DFT results

When MgCa2Ba in Fm-3m, No. 225 is calculated with GGA-PBEsol, the intraband plasma frequency ω_p (isotropic average) is 2.327 eV, the direction-averaged ρλ is 39.45 10⁻¹⁶ Ω m², the Poisson's ratio (Voigt–Reuss–Hill average) is 0.217, the longitudinal sound velocity v_l (polycrystalline) is 3.524 km/s, the transverse sound velocity v_t of the polycrystalline aggregate is 2.118 km/s and the θ_D from the mean sound velocity is 209.6 K.

When AlCu3 in R-3m, No. 166 is calculated with GGA-PBEsol, the intraband plasma frequency ω_p (isotropic average) is 6.995 eV, the basal-plane Drude plasma energy ħω_p is 6.747 eV, the Drude plasma frequency for light polarized along c is 7.465 eV, the direction-averaged ρλ is 9.354 10⁻¹⁶ Ω m², the (ρλ)_ab is 9.428 10⁻¹⁶ Ω m² and the ρ_0λ along c is 9.211 10⁻¹⁶ Ω m².

When NbGa3 in I4/mmm (+0.8% uniaxial strain along [001]) is calculated with r²SCAN (remark: doubtful), the intraband plasma frequency ω_p (isotropic average) is 2.152 eV and the Drude plasma frequency for light polarized along c is 2.317 eV.

We ran SOGGA on ordered Ti0.5Zr0.5Zn in Fm-3m, No. 225 and found that its intraband plasma frequency ω_p (isotropic average) is 1.564 eV, its direction-averaged ρλ is 68.35 10⁻¹⁶ Ω m², its Poisson's ratio (Voigt–Reuss–Hill average) is 0.313, its longitudinal sound velocity v_l (polycrystalline) is 5.343 km/s, its transverse sound velocity v_t of the polycrystalline aggregate is 2.788 km/s and its θ_D from the mean sound velocity is 366.1 K.

We ran r²SCAN on Nb2W3Al in R-3m (remark: doubtful) and found that its intraband plasma frequency ω_p (isotropic average) is 4.369 eV and its Drude plasma frequency for light polarized along c is 4.279 eV.

We ran r2SCAN+D3(BJ) on GaMg in Cmmm, No. 65 (remark: doubtful) and found that its intraband plasma frequency ω_p (isotropic average) is 8.277 eV and its direction-averaged ρλ is 9.932 10⁻¹⁶ Ω m².

We ran r²SCAN on InLa3Mg2 in P4/mmm, No. 123 and found that its intraband plasma frequency ω_p (isotropic average) is 3.085 eV, its basal-plane Drude plasma energy ħω_p is 2.966 eV, its Drude plasma frequency for light polarized along c is 3.311 eV, its direction-averaged ρλ is 17.12 10⁻¹⁶ Ω m², its (ρλ)_ab is 17.36 10⁻¹⁶ Ω m² and its ρ_0λ along c is 16.66 10⁻¹⁶ Ω m².

When Y3ZrO in Pm-3m is calculated with GGA-PBEsol, the intraband plasma frequency ω_p (isotropic average) is 3.494 eV, the direction-averaged ρλ is 12.79 10⁻¹⁶ Ω m², the Poisson's ratio (Voigt–Reuss–Hill average) is 0.292, the longitudinal sound velocity v_l (polycrystalline) is 4.824 km/s, the transverse sound velocity v_t of the polycrystalline aggregate is 2.615 km/s and the θ_D from the mean sound velocity is 311.2 K.

We ran r²SCAN on Sc2Cu2GeSn in P3m1 (remark: doubtful) and found that its intraband plasma frequency ω_p (isotropic average) is 1.884 eV, its Drude plasma frequency for light polarized along c is 1.213 eV and its ρ_0λ along c is 122.2 10⁻¹⁶ Ω m².

We ran r²SCAN on SrCa2Ga3 in P4/mmm and found that its intraband plasma frequency ω_p (isotropic average) is 5.932 eV, its basal-plane Drude plasma energy ħω_p is 6.129 eV, its Drude plasma frequency for light polarized along c is 5.518 eV, its direction-averaged ρλ is 12.17 10⁻¹⁶ Ω m², its (ρλ)_ab is 11.75 10⁻¹⁶ Ω m² and its ρ_0λ along c is 13.09 10⁻¹⁶ Ω m².

When AlNiLa in C2/m, No. 12 is calculated with GGA-PBEsol (remark: doubtful), the intraband plasma frequency ω_p (isotropic average) is 3.088 eV.

We ran r²SCAN on CuSc2InN in P4/mmm (remark: doubtful) and found that its intraband plasma frequency ω_p (isotropic average) is 4.424 eV, its Drude plasma frequency for light polarized along c is 4.195 eV and its ρ_0λ along c is 14.71 10⁻¹⁶ Ω m².

When PtTiGe in P63/mmc, No. 194 is calculated with GGA-PBEsol, the intraband plasma frequency ω_p (isotropic average) is 4.853 eV, the basal-plane Drude plasma energy ħω_p is 3.293 eV, the Drude plasma frequency for light polarized along c is 6.997 eV, the direction-averaged ρλ is 9.255 10⁻¹⁶ Ω m², the (ρλ)_ab is 23.12 10⁻¹⁶ Ω m² and the ρ_0λ along c is 4.208 10⁻¹⁶ Ω m².

When TiHf4 in R-3m is calculated with r²SCAN (remark: doubtful), the intraband plasma frequency ω_p (isotropic average) is 2.943 eV, the basal-plane Drude plasma energy ħω_p is 3.046 eV, the Drude plasma frequency for light polarized along c is 2.726 eV, the direction-averaged ρλ is 19.97 10⁻¹⁶ Ω m², the (ρλ)_ab is 18.49 10⁻¹⁶ Ω m² and the ρ_0λ along c is 23.81 10⁻¹⁶ Ω m².

When KGeO3 in P4mm (on the lattice of KSnO3) is calculated with GGA-PBEsol, the intraband plasma frequency ω_p (isotropic average) is 1.815 eV, the basal-plane Drude plasma energy ħω_p is 2.217 eV, the Drude plasma frequency for light polarized along c is 0.232 eV, the direction-averaged ρλ is 24.20 10⁻¹⁶ Ω m², the (ρλ)_ab is 16.32 10⁻¹⁶ Ω m² and the ρ_0λ along c is 695.2 10⁻¹⁶ Ω m².

When AlLaSn in P4/nmm is calculated with GGA-PBEsol (remark: doubtful: two programs disagree under PBEsol), the intraband plasma frequency ω_p (isotropic average) is 3.318 eV and the basal-plane Drude plasma energy ħω_p is 3.692 eV.